{"formula": "V4Mn3GdO12", "sg": "R-3, no. 148", "xc": "r²SCAN+U", "remark": "has imaginary modes; may be too low, without LO-TO splitting", "high-frequency edge of the phonon DOS [cm^-1]": 621}
{"formula": "KZnAs", "sg": "P-6m2", "xc": "r2SCAN", "ordinary refractive index": 3.215, "refractive index for polarisation parallel to the c-axis": 2.015}
{"formula": "CrPS4", "sg": "P-1", "case": "at 300 K", "xc": "r²SCAN+rVV10", "lattice thermal conductivity κL [W m-1 K-1]": 7.3, "lattice contribution to thermal conductivity in the isotopically pure limit [W m-1 K-1]": 7.4, "lattice thermal conductivity including grain-boundary scattering (100 nm grains) [W m-1 K-1]": 4.8, "lattice thermal diffusivity [mm²/s]": 4.6, "volumetric specific heat at constant volume [MJ/(m³ K)]": 1.60, "heat-capacity-weighted anharmonic phonon linewidth as a percentage of frequency": 0.80}
{"formula": "CoLi2Cl4", "sg": "P2/m, no. 10", "xc": "r²SCAN+U", "formation energy per atom [eV per atom]": -1.6}